DFT results

formula, symmetry, system, method, remark, result
GaAs, -, "(Zn_Ga–Si_As) defect complex, charge 0, atom: Ga with 1 Si at 2.38 Å and 3 As at 2.46 to 2.50 Å, 2.4 Å from the defect", PBEsol ΔSCF on r2SCAN geometries, "such values missed their lab check, which had only other elements; one k-point can split like atoms by about 0.3 eV; less sure, as charge may have moved towards the hole", Ga 2p BE shift vs. pristine crystal -0.40 eV
β-Ga2O3, "C2/m, No. 12", "point defect Ag_Ga, charge +2, on the Ga site with 6 O at 1.94 to 2.07 Å, atom: Ga with 4 O at 1.83 to 1.89 Å, 3.4 Å from the defect", HSE06 ΔSCF on r2SCAN geometries, "such values missed their lab check, which had only other elements", gallium 2p core-electron binding energy minus its value at the same site in the defect-free lattice 0.79 eV; Ga 2p core-level binding energy shift relative to the average over Ga sites in the perfect crystal 0.84 eV